First-principles data

[HSE06 hybrid DFT] Pb2GeBr6 (space group P-31m), Sb_Pb center, 1 in 6 (remark: doubtful: the cell's symmetry or starting geometry may have kept it from a lower structure): computed largest energy gap near the Fermi level = 1.754 eV, computed HOMO-LUMO energy gap ΔEHL = 0.723 eV, net μ_spin per cell = 1 Bohr magnetons, max. atomic spin moment ms = 0.505 Bohr magnetons
[PET-MAD-S 1.6 (machine-learned potential)] Ba3Rh3Cu2IrSn6 (space group F222): atomic volume = 24.3 Å³ per atom
[DFT-LDA] Mg-Fe-Ir compound MgFeIr2 (space group P4/mmm), neutral Fe_Ir center, 32-atom cell: density of electronic states g(E) within roughly 0.4 eV on either side of the Fermi level = 0.934 states/eV per atom, spin polarization near the Fermi level = -1.20 %, net μ_spin per cell = 1.808 Bohr magnetons, max. atomic spin moment ms = 2.202 Bohr magnetons
[MS1] platinum boride Pt2B (space group Fddd), (010) slab, 8.6 Å film: computed Eg = 0.00 eV